Relaxed structures from a DFT study of these cases, among others:
- the reaction 1/2 Br2(g) → Br(surface) on initially bare Ge(100), with buckled dimers (p(2×2)), after adsorbing 1.6 Br per nm²
- the reaction Br(g) → Br(surface) on initially bare Ge(100), with buckled dimers (p(2×2)), after adsorbing 1.6 Br per nm²
- the reaction HBr(g) → Br(surface) + 1/2 H2(g) on initially bare Ge(100), with buckled dimers (p(2×2)), after adsorbing 1.6 Br per nm²
- the removal of one surface atom as GeBr(g) on initially bare Ge(100), with buckled dimers (p(2×2)), after adsorbing 1.6 Br per nm²
- the removal of one surface atom as GeBr2(g) on initially bare Ge(100), with buckled dimers (p(2×2)), after adsorbing 1.6 Br per nm²
- the removal of one surface atom as Ge(g) on bare Ge(100), with buckled dimers (p(2×2))
- the reaction 1/2 Br2(g) → Br(surface) on initially bare Ge(100), with buckled dimers (p(2×2)), after adsorbing 3.1 Br per nm²
- the reaction Br(g) → Br(surface) on initially bare Ge(100), with buckled dimers (p(2×2)), after adsorbing 3.1 Br per nm²

They can include metastable forms and reference structures, such as a clean host or a free molecule. Learned potentials proposed many of the starting structures, and made any amorphous part.

The starting surface (Ge56H16), relaxed in r2SCAN+rVV10 with the first 32 atoms held:
72
Lattice="11.3135 0 0 0 11.3135 0 0 0 29" pbc="T T F"
H 3.683 0.842 2.007
H 9.322 0.855 2
H 4.815 1.974 2.007
H 10.459 1.992 2
H 0.855 3.665 2
H 6.498 3.683 2.007
H 1.992 4.802 2
H 7.63 4.815 2.007
H 3.665 6.511 2
H 9.34 6.498 2.007
H 4.802 7.649 2
H 10.472 7.63 2.007
H 0.842 9.34 2.007
H 6.511 9.322 2
H 1.974 10.472 2.007
H 7.649 10.459 2
Ge 2.828 0 2.938
Ge 8.485 0 2.938
Ge 0 2.828 2.938
Ge 5.657 2.828 2.938
Ge 2.828 5.657 2.938
Ge 8.485 5.657 2.938
Ge 0 8.485 2.938
Ge 5.657 8.485 2.938
Ge 1.414 1.414 4.353
Ge 7.071 1.414 4.353
Ge 4.243 4.243 4.353
Ge 9.899 4.243 4.353
Ge 1.414 7.071 4.353
Ge 7.071 7.071 4.353
Ge 4.243 9.899 4.353
Ge 9.899 9.899 4.353
Ge 11.305 0.007 5.761
Ge 8.533 2.781 5.761
Ge 2.782 2.876 5.76
Ge 0.008 5.649 5.762
Ge 5.649 5.664 5.763
Ge 2.875 8.439 5.761
Ge 8.438 8.534 5.76
Ge 5.664 11.307 5.762
Ge 4.213 1.435 7.079
Ge 7.093 4.213 7.08
Ge 9.874 7.096 7.077
Ge 1.436 9.873 7.08
Ge 9.923 1.391 7.266
Ge 1.391 4.266 7.266
Ge 4.266 7.05 7.266
Ge 7.048 9.924 7.266
Ge 5.653 2.822 8.469
Ge 8.483 5.657 8.462
Ge 11.309 8.487 8.468
Ge 2.823 11.312 8.467
Ge 8.487 -0.001 8.726
Ge 0.003 2.828 8.724
Ge 2.828 5.659 8.725
Ge 5.657 8.488 8.725
Ge 1.567 1.443 10.062
Ge 7.11 1.569 10.066
Ge 4.209 4.088 10.062
Ge 9.754 4.221 10.055
Ge 7.223 7.102 10.058
Ge 1.453 7.233 10.062
Ge 9.87 9.747 10.064
Ge 4.093 9.88 10.058
Ge 6.353 4.959 10.837
Ge 10.625 6.36 10.841
Ge 4.97 0.704 10.851
Ge 0.698 10.617 10.85
Ge 3.269 2.387 11.676
Ge 8.052 3.278 11.67
Ge 8.926 8.042 11.675
Ge 2.397 8.934 11.675

The surface at one coverage (Br2Ge56H16), relaxed in r2SCAN+rVV10 with the first 32 atoms held:
74
Lattice="11.3135 0 0 0 11.3135 0 0 0 29" pbc="T T F"
H 3.683 0.842 2.007
H 9.322 0.855 2
H 4.815 1.974 2.007
H 10.459 1.992 2
H 0.855 3.665 2
H 6.498 3.683 2.007
H 1.992 4.802 2
H 7.63 4.815 2.007
H 3.665 6.511 2
H 9.34 6.498 2.007
H 4.802 7.649 2
H 10.472 7.63 2.007
H 0.842 9.34 2.007
H 6.511 9.322 2
H 1.974 10.472 2.007
H 7.649 10.459 2
Ge 2.828 0 2.938
Ge 8.485 0 2.938
Ge 0 2.828 2.938
Ge 5.657 2.828 2.938
Ge 2.828 5.657 2.938
Ge 8.485 5.657 2.938
Ge 0 8.485 2.938
Ge 5.657 8.485 2.938
Ge 1.414 1.414 4.353
Ge 7.071 1.414 4.353
Ge 4.243 4.243 4.353
Ge 9.899 4.243 4.353
Ge 1.414 7.071 4.353
Ge 7.071 7.071 4.353
Ge 4.243 9.899 4.353
Ge 9.899 9.899 4.353
Ge 11.302 0.009 5.757
Ge 8.524 2.789 5.758
Ge 2.792 2.864 5.76
Ge 0.005 5.652 5.768
Ge 5.648 5.668 5.757
Ge 2.868 8.446 5.758
Ge 8.441 8.529 5.765
Ge 5.674 11.297 5.761
Ge 4.231 1.426 7.078
Ge 7.088 4.226 7.08
Ge 9.873 7.097 7.099
Ge 1.431 9.883 7.08
Ge 9.911 1.388 7.254
Ge 1.399 4.257 7.257
Ge 4.269 7.059 7.254
Ge 7.054 9.916 7.278
Ge 5.689 2.802 8.45
Ge 8.484 5.646 8.485
Ge 0.01 8.487 8.485
Ge 2.855 11.282 8.45
Ge 8.49 0.009 8.735
Ge 11.294 2.838 8.703
Ge 2.818 5.676 8.703
Ge 5.648 8.48 8.735
Ge 1.474 1.348 9.992
Ge 7.093 1.577 10.049
Ge 4.309 4.183 9.992
Ge 4.08 9.877 10.049
Ge 9.748 4.205 10.081
Ge 7.231 7.113 10.079
Ge 1.452 7.222 10.081
Ge 9.857 9.739 10.079
Ge 6.443 4.954 10.885
Ge 10.621 6.349 10.856
Ge 0.703 10.527 10.886
Ge 5.209 0.448 11.162
Ge 3.422 2.235 11.205
Ge 8.078 3.212 11.707
Ge 8.928 8.042 11.695
Ge 2.445 8.892 11.707
Br 2.811 2.846 13.373
Br 5.737 11.234 13.376

The surface at one coverage (Br4Ge56H16), relaxed in r2SCAN+rVV10 with the first 32 atoms held:
76
Lattice="11.3135 0 0 0 11.3135 0 0 0 29" pbc="T T F"
H 3.683 0.842 2.007
H 9.322 0.855 2
H 4.815 1.974 2.007
H 10.459 1.992 2
H 0.855 3.665 2
H 6.498 3.683 2.007
H 1.992 4.802 2
H 7.63 4.815 2.007
H 3.665 6.511 2
H 9.34 6.498 2.007
H 4.802 7.649 2
H 10.472 7.63 2.007
H 0.842 9.34 2.007
H 6.511 9.322 2
H 1.974 10.472 2.007
H 7.649 10.459 2
Ge 2.828 0 2.938
Ge 8.485 0 2.938
Ge 0 2.828 2.938
Ge 5.657 2.828 2.938
Ge 2.828 5.657 2.938
Ge 8.485 5.657 2.938
Ge 0 8.485 2.938
Ge 5.657 8.485 2.938
Ge 1.414 1.414 4.353
Ge 7.071 1.414 4.353
Ge 4.243 4.243 4.353
Ge 9.899 4.243 4.353
Ge 1.414 7.071 4.353
Ge 7.071 7.071 4.353
Ge 4.243 9.899 4.353
Ge 9.899 9.899 4.353
Ge 11.301 0.006 5.76
Ge 8.51 2.798 5.759
Ge 2.803 2.859 5.759
Ge 0.012 5.65 5.76
Ge 5.638 5.674 5.76
Ge 2.865 8.447 5.763
Ge 8.449 8.523 5.763
Ge 5.675 11.297 5.76
Ge 4.239 1.423 7.087
Ge 7.074 4.234 7.087
Ge 9.887 7.09 7.09
Ge 1.426 9.88 7.09
Ge 9.9 1.394 7.245
Ge 1.414 4.263 7.245
Ge 4.263 7.066 7.267
Ge 7.05 9.904 7.267
Ge 5.657 2.828 8.467
Ge 8.463 5.685 8.453
Ge 0 8.485 8.5
Ge 2.851 11.285 8.452
Ge 0 2.828 8.672
Ge 2.812 5.673 8.719
Ge 5.657 8.485 8.745
Ge 8.502 11.297 8.719
Ge 1.466 1.343 9.992
Ge 7.013 1.475 10.009
Ge 4.301 4.182 10.01
Ge 9.848 4.313 9.992
Ge 7.242 7.091 10.047
Ge 4.072 9.879 10.047
Ge 1.465 7.237 10.101
Ge 9.848 9.733 10.102
Ge 10.618 6.442 10.897
Ge 0.696 10.527 10.897
Ge 5.131 0.453 11.211
Ge 3.371 2.266 11.238
Ge 7.942 3.39 11.239
Ge 6.183 5.204 11.212
Ge 8.858 8.065 11.724
Ge 2.455 8.904 11.724
Br 2.701 2.798 13.396
Br 8.611 2.857 13.398
Br 5.638 5.782 13.395
Br 5.679 11.187 13.393

The surface at one coverage (Br6Ge56H16), relaxed in r2SCAN+rVV10 with the first 32 atoms held:
78
Lattice="11.3135 0 0 0 11.3135 0 0 0 29" pbc="T T F"
H 3.683 0.842 2.007
H 9.322 0.855 2
H 4.815 1.974 2.007
H 10.459 1.992 2
H 0.855 3.665 2
H 6.498 3.683 2.007
H 1.992 4.802 2
H 7.63 4.815 2.007
H 3.665 6.511 2
H 9.34 6.498 2.007
H 4.802 7.649 2
H 10.472 7.63 2.007
H 0.842 9.34 2.007
H 6.511 9.322 2
H 1.974 10.472 2.007
H 7.649 10.459 2
Ge 2.828 0 2.938
Ge 8.485 0 2.938
Ge 0 2.828 2.938
Ge 5.657 2.828 2.938
Ge 2.828 5.657 2.938
Ge 8.485 5.657 2.938
Ge 0 8.485 2.938
Ge 5.657 8.485 2.938
Ge 1.414 1.414 4.353
Ge 7.071 1.414 4.353
Ge 4.243 4.243 4.353
Ge 9.899 4.243 4.353
Ge 1.414 7.071 4.353
Ge 7.071 7.071 4.353
Ge 4.243 9.899 4.353
Ge 9.899 9.899 4.353
Ge 8.513 2.802 5.753
Ge 2.809 2.853 5.766
Ge 0.018 5.639 5.758
Ge 5.638 5.678 5.753
Ge 2.851 8.455 5.762
Ge 8.453 8.523 5.762
Ge 5.674 11.3 5.76
Ge 11.298 11.312 5.769
Ge 4.23 1.401 7.101
Ge 7.058 4.22 7.076
Ge 9.89 7.076 7.08
Ge 1.422 9.873 7.121
Ge 9.905 1.41 7.236
Ge 4.262 7.079 7.242
Ge 1.415 4.256 7.251
Ge 7.064 9.92 7.262
Ge 8.453 5.675 8.43
Ge 5.658 2.816 8.466
Ge 11.266 8.466 8.524
Ge 2.827 11.3 8.486
Ge 8.493 0.027 8.713
Ge 0.02 2.804 8.686
Ge 2.833 5.68 8.695
Ge 5.614 8.543 8.712
Ge 1.464 1.317 10.026
Ge 7.02 1.505 10.041
Ge 4.302 4.182 9.98
Ge 9.842 4.303 9.957
Ge 7.11 7.046 9.97
Ge 1.59 7.311 10.089
Ge 4.068 9.916 10.073
Ge 10.009 9.926 10.051
Ge 10.831 6.334 10.836
Ge 5.122 0.501 11.229
Ge 3.35 2.308 11.236
Ge 6.143 5.194 11.23
Ge 9.001 8.017 11.19
Ge 7.945 3.433 11.274
Ge 0.656 10.702 11.33
Ge 2.494 8.935 11.787
Br 11.158 0.13 13.386
Br 2.759 2.921 13.387
Br 5.503 5.827 13.357
Br 5.651 11.236 13.411
Br 8.533 3.022 13.465
Br 8.69 8.2 13.473

The surface at one coverage (Br6Ge56H16), relaxed in r2SCAN+rVV10 with the first 32 atoms held:
78
Lattice="11.3135 0 0 0 11.3135 0 0 0 29" pbc="T T F"
H 3.683 0.842 2.007
H 9.322 0.855 2
H 4.815 1.974 2.007
H 10.459 1.992 2
H 0.855 3.665 2
H 6.498 3.683 2.007
H 1.992 4.802 2
H 7.63 4.815 2.007
H 3.665 6.511 2
H 9.34 6.498 2.007
H 4.802 7.649 2
H 10.472 7.63 2.007
H 0.842 9.34 2.007
H 6.511 9.322 2
H 1.974 10.472 2.007
H 7.649 10.459 2
Ge 2.828 0 2.938
Ge 8.485 0 2.938
Ge 0 2.828 2.938
Ge 5.657 2.828 2.938
Ge 2.828 5.657 2.938
Ge 8.485 5.657 2.938
Ge 0 8.485 2.938
Ge 5.657 8.485 2.938
Ge 1.414 1.414 4.353
Ge 7.071 1.414 4.353
Ge 4.243 4.243 4.353
Ge 9.899 4.243 4.353
Ge 1.414 7.071 4.353
Ge 7.071 7.071 4.353
Ge 4.243 9.899 4.353
Ge 9.899 9.899 4.353
Ge 11.288 0.023 5.765
Ge 2.809 2.847 5.753
Ge 8.504 2.808 5.765
Ge 0.016 5.641 5.76
Ge 5.634 5.682 5.765
Ge 2.848 8.466 5.764
Ge 8.466 8.504 5.762
Ge 5.685 11.285 5.759
Ge 4.246 1.411 7.078
Ge 7.068 4.248 7.1
Ge 9.899 7.071 7.105
Ge 1.409 9.902 7.1
Ge 1.415 4.242 7.235
Ge 9.887 1.407 7.263
Ge 4.25 7.084 7.262
Ge 7.079 9.891 7.257
Ge 5.676 2.789 8.466
Ge 8.487 5.652 8.481
Ge 0.005 8.483 8.481
Ge 2.867 11.294 8.466
Ge 8.459 0.01 8.731
Ge 0.005 2.836 8.693
Ge 2.821 5.652 8.693
Ge 5.646 8.512 8.731
Ge 1.476 1.35 10.012
Ge 4.307 4.182 10.013
Ge 9.834 4.292 10.027
Ge 7.13 7.008 10.02
Ge 1.365 7.136 10.027
Ge 9.963 9.84 10.02
Ge 6.891 1.385 10.073
Ge 4.271 10.079 10.073
Ge 3.613 2.045 10.95
Ge 7.955 3.272 11.232
Ge 2.385 9.016 11.232
Ge 6.212 5.095 11.255
Ge 10.801 6.169 11.28
Ge 9.011 7.96 11.276
Ge 0.562 10.759 11.255
Ge 5.307 0.349 11.758
Br 0.096 0.086 13.428
Br 8.427 2.732 13.433
Br 0.089 5.567 13.43
Br 5.57 5.56 13.428
Br 2.924 8.544 13.433
Br 8.408 8.562 13.426

The surface at one coverage (Br8Ge56H16), relaxed in r2SCAN+rVV10 with the first 32 atoms held:
80
Lattice="11.3135 0 0 0 11.3135 0 0 0 29" pbc="T T F"
H 3.683 0.842 2.007
H 9.322 0.855 2
H 4.815 1.974 2.007
H 10.459 1.992 2
H 0.855 3.665 2
H 6.498 3.683 2.007
H 1.992 4.802 2
H 7.63 4.815 2.007
H 3.665 6.511 2
H 9.34 6.498 2.007
H 4.802 7.649 2
H 10.472 7.63 2.007
H 0.842 9.34 2.007
H 6.511 9.322 2
H 1.974 10.472 2.007
H 7.649 10.459 2
Ge 2.828 0 2.938
Ge 8.485 0 2.938
Ge 0 2.828 2.938
Ge 5.657 2.828 2.938
Ge 2.828 5.657 2.938
Ge 8.485 5.657 2.938
Ge 0 8.485 2.938
Ge 5.657 8.485 2.938
Ge 1.414 1.414 4.353
Ge 7.071 1.414 4.353
Ge 4.243 4.243 4.353
Ge 9.899 4.243 4.353
Ge 1.414 7.071 4.353
Ge 7.071 7.071 4.353
Ge 4.243 9.899 4.353
Ge 9.899 9.899 4.353
Ge 11.295 0.019 5.758
Ge 8.507 2.807 5.758
Ge 2.807 2.85 5.758
Ge 0.018 5.638 5.758
Ge 5.638 5.675 5.758
Ge 2.85 8.464 5.758
Ge 8.463 8.507 5.758
Ge 5.675 11.295 5.758
Ge 4.242 1.416 7.088
Ge 7.073 4.242 7.088
Ge 9.899 7.073 7.088
Ge 1.416 9.899 7.088
Ge 9.901 1.413 7.244
Ge 1.413 4.244 7.244
Ge 4.244 7.07 7.244
Ge 7.07 9.901 7.244
Ge 2.829 0.001 8.457
Ge 5.657 2.83 8.457
Ge 8.485 5.658 8.457
Ge 0 8.486 8.457
Ge 8.485 0.001 8.696
Ge 0 2.829 8.696
Ge 2.828 5.658 8.696
Ge 5.657 8.486 8.696
Ge 1.479 1.35 10
Ge 7.006 1.48 10
Ge 4.308 4.178 10
Ge 9.834 4.309 10
Ge 7.136 7.007 10
Ge 1.349 7.137 10
Ge 9.964 9.835 10
Ge 4.178 9.965 10
Ge 5.133 0.525 11.253
Ge 3.352 2.306 11.253
Ge 7.961 3.353 11.252
Ge 6.18 5.135 11.253
Ge 10.79 6.181 11.253
Ge 9.009 7.963 11.253
Ge 2.304 9.01 11.253
Ge 0.523 10.791 11.253
Br 11.297 0.021 13.424
Br 2.813 2.849 13.423
Br 8.505 2.811 13.422
Br 0.02 5.639 13.423
Br 5.641 5.678 13.423
Br 2.848 8.468 13.423
Br 8.469 8.505 13.423
Br 5.677 11.296 13.423

The surface at one coverage (Br10Ge56H16), relaxed in r2SCAN+rVV10 with the first 32 atoms held:
82
Lattice="11.3135 0 0 0 11.3135 0 0 0 29" pbc="T T F"
H 3.683 0.842 2.007
H 9.322 0.855 2
H 4.815 1.974 2.007
H 10.459 1.992 2
H 0.855 3.665 2
H 6.498 3.683 2.007
H 1.992 4.802 2
H 7.63 4.815 2.007
H 3.665 6.511 2
H 9.34 6.498 2.007
H 4.802 7.649 2
H 10.472 7.63 2.007
H 0.842 9.34 2.007
H 6.511 9.322 2
H 1.974 10.472 2.007
H 7.649 10.459 2
Ge 2.828 0 2.938
Ge 8.485 0 2.938
Ge 0 2.828 2.938
Ge 5.657 2.828 2.938
Ge 2.828 5.657 2.938
Ge 8.485 5.657 2.938
Ge 0 8.485 2.938
Ge 5.657 8.485 2.938
Ge 1.414 1.414 4.353
Ge 7.071 1.414 4.353
Ge 4.243 4.243 4.353
Ge 9.899 4.243 4.353
Ge 1.414 7.071 4.353
Ge 7.071 7.071 4.353
Ge 4.243 9.899 4.353
Ge 9.899 9.899 4.353
Ge 5.628 5.704 5.72
Ge 2.84 8.483 5.744
Ge 5.677 11.295 5.747
Ge 11.311 0.007 5.754
Ge 8.508 2.807 5.754
Ge 2.776 2.864 5.796
Ge 0.021 5.631 5.766
Ge 8.487 8.461 5.804
Ge 7.044 4.272 7.029
Ge 4.23 1.401 7.083
Ge 1.42 9.89 7.118
Ge 9.903 1.381 7.22
Ge 9.899 6.966 7.187
Ge 4.281 7.14 7.193
Ge 7.074 9.906 7.227
Ge 1.358 4.27 7.329
Ge 5.699 2.81 8.393
Ge 2.841 0.006 8.494
Ge 0.03 8.434 8.494
Ge 8.417 5.544 8.564
Ge 2.939 5.708 8.63
Ge 5.646 8.569 8.703
Ge 8.494 11.282 8.684
Ge 11.174 2.819 8.775
Ge 7.274 1.723 9.93
Ge 4.416 4.226 9.9
Ge 1.473 1.412 9.966
Ge 9.092 3.621 10.033
Ge 7.127 7.083 9.965
Ge 1.619 7.283 9.966
Ge 10.028 9.82 9.996
Ge 4.307 10.152 10.114
Br 0.262 5.687 11.07
Ge 3.306 2.491 11.165
Ge 5.241 0.879 11.313
Ge 6.059 5.369 11.32
Ge 0.522 10.886 11.25
Ge 8.71 8.304 11.409
Ge 2.388 9.211 11.393
Ge 8.292 4.522 12.202
Br 7.35 9.848 12.495
Br 4.635 6.387 12.838
Br 2.524 3.159 13.233
Ge 9.135 6.629 13.244
Br 11.062 0.137 13.35
Br 5.197 0.624 13.628
Br 2.63 8.938 13.669
Br 8.171 2.866 13.797
Br 11.109 6.566 14.429
Br 7.58 7.044 14.902

The surface at one coverage (Br12Ge56H16), relaxed in r2SCAN+rVV10 with the first 32 atoms held:
84
Lattice="11.3135 0 0 0 11.3135 0 0 0 29" pbc="T T F"
H 3.683 0.842 2.007
H 9.322 0.855 2
H 4.815 1.974 2.007
H 10.459 1.992 2
H 0.855 3.665 2
H 6.498 3.683 2.007
H 1.992 4.802 2
H 7.63 4.815 2.007
H 3.665 6.511 2
H 9.34 6.498 2.007
H 4.802 7.649 2
H 10.472 7.63 2.007
H 0.842 9.34 2.007
H 6.511 9.322 2
H 1.974 10.472 2.007
H 7.649 10.459 2
Ge 2.828 0 2.938
Ge 8.485 0 2.938
Ge 0 2.828 2.938
Ge 5.657 2.828 2.938
Ge 2.828 5.657 2.938
Ge 8.485 5.657 2.938
Ge 0 8.485 2.938
Ge 5.657 8.485 2.938
Ge 1.414 1.414 4.353
Ge 7.071 1.414 4.353
Ge 4.243 4.243 4.353
Ge 9.899 4.243 4.353
Ge 1.414 7.071 4.353
Ge 7.071 7.071 4.353
Ge 4.243 9.899 4.353
Ge 9.899 9.899 4.353
Ge 5.651 0.009 5.746
Ge 2.816 2.8 5.733
Ge 11.285 5.681 5.739
Ge 2.838 8.466 5.747
Ge 8.477 8.512 5.746
Ge 11.284 0.037 5.812
Ge 8.516 2.794 5.77
Ge 5.694 5.655 5.792
Ge 4.191 1.361 7.15
Ge 1.376 4.217 7.079
Ge 9.893 7.121 7.149
Ge 1.396 9.865 7.13
Ge 7.178 4.237 7.178
Ge 4.264 7.093 7.188
Ge 7.094 9.958 7.162
Ge 9.882 1.461 7.343
Ge 5.675 2.788 8.432
Ge 2.809 5.573 8.455
Ge 8.599 5.678 8.621
Ge 0.066 8.441 8.598
Ge 5.656 8.605 8.567
Ge 2.766 11.216 8.58
Ge 0.007 2.997 8.716
Ge 8.497 11.227 8.751
Ge 4.222 4.125 9.837
Ge 1.371 1.407 9.935
Ge 1.256 6.737 9.939
Ge 7 7.055 9.862
Ge 6.845 1.312 9.976
Ge 10.557 5.002 10.098
Ge 9.917 9.675 10.134
Ge 4.116 9.791 10.124
Br 7.875 3.132 11.084
Ge 5.17 5.983 11.058
Ge 3.225 2.348 11.188
Ge 3.293 7.668 11.259
Ge 11.274 0.011 11.37
Ge 4.94 0.498 11.377
Ge 8.586 7.974 11.438
Ge 9.758 5.887 12.335
Br 1.603 10.392 12.702
Br 9.997 1.138 12.92
Br 7.513 9.193 13.075
Br 2.503 3.214 13.201
Br 5.917 5.397 13.167
Br 0.302 6.951 13.265
Br 3.53 7.969 13.565
Br 5.332 0.454 13.652
Ge 9.214 4.826 14.576
Br 7.77 3.06 14.895
Br 11.179 4.075 15.517
Br 8.451 6.584 15.852

A gas (Br3Ge, net moment 1 μB), relaxed in r2SCAN+rVV10:
4
Br3Ge
Ge 0.005 -0.003 -0.581
Br 2.179 -0.038 0.211
Br -1.061 1.908 0.171
Br -1.124 -1.866 0.199

The surface at one coverage (Br16Ge56H16), relaxed in r2SCAN+rVV10 with the first 32 atoms held:
88
Lattice="11.3135 0 0 0 11.3135 0 0 0 29" pbc="T T F"
H 3.683 0.842 2.007
H 9.322 0.855 2
H 4.815 1.974 2.007
H 10.459 1.992 2
H 0.855 3.665 2
H 6.498 3.683 2.007
H 1.992 4.802 2
H 7.63 4.815 2.007
H 3.665 6.511 2
H 9.34 6.498 2.007
H 4.802 7.649 2
H 10.472 7.63 2.007
H 0.842 9.34 2.007
H 6.511 9.322 2
H 1.974 10.472 2.007
H 7.649 10.459 2
Ge 2.828 0 2.938
Ge 8.485 0 2.938
Ge 0 2.828 2.938
Ge 5.657 2.828 2.938
Ge 2.828 5.657 2.938
Ge 8.485 5.657 2.938
Ge 0 8.485 2.938
Ge 5.657 8.485 2.938
Ge 1.414 1.414 4.353
Ge 7.071 1.414 4.353
Ge 4.243 4.243 4.353
Ge 9.899 4.243 4.353
Ge 1.414 7.071 4.353
Ge 7.071 7.071 4.353
Ge 4.243 9.899 4.353
Ge 9.899 9.899 4.353
Ge 2.786 2.875 5.689
Ge 8.443 8.532 5.689
Ge 11.297 0.007 5.808
Ge 8.513 2.792 5.781
Ge 0.017 5.65 5.767
Ge 5.641 5.664 5.808
Ge 2.856 8.449 5.781
Ge 5.674 11.307 5.767
Ge 4.194 1.48 7.021
Ge 9.851 7.137 7.021
Ge 1.453 4.223 7.212
Ge 7.088 4.21 7.158
Ge 1.431 9.867 7.158
Ge 7.11 9.88 7.212
Ge 9.885 1.402 7.314
Ge 4.228 7.059 7.313
Ge 2.866 0.043 8.444
Ge 8.523 5.699 8.444
Ge 5.636 2.767 8.499
Ge 11.292 8.424 8.499
Ge 0.085 2.79 8.695
Ge 5.741 8.447 8.695
Ge 2.885 5.542 8.773
Ge 8.541 11.199 8.774
Ge 10.376 4.779 9.718
Ge 4.718 10.435 9.718
Ge 6.519 0.89 9.783
Ge 0.863 6.547 9.783
Ge 1.569 1.343 10.036
Ge 7.225 6.999 10.036
Ge 4.398 4.08 10.15
Ge 10.055 9.737 10.15
Ge 5.785 5.633 11.473
Ge 0.128 11.29 11.473
Ge 2.966 2.669 11.58
Ge 8.622 8.326 11.58
Br 9.687 1.481 11.807
Br 9.245 4.718 11.793
Br 4.032 7.137 11.81
Br 3.587 10.374 11.793
Br 6.417 1.908 11.896
Br 0.761 7.564 11.896
Br 1.297 4.17 12.288
Br 6.953 9.827 12.287
Ge 1.05 0.082 13.82
Ge 6.707 5.737 13.821
Ge 3.051 1.622 13.885
Ge 8.707 7.279 13.885
Br 4.826 0.47 14.809
Br 7.306 3.71 14.752
Br 10.483 6.129 14.81
Br 1.644 9.369 14.753
Br 10.774 0.984 15.222
Br 5.118 6.634 15.224
Br 2.715 3.306 15.427
Br 8.369 8.963 15.427
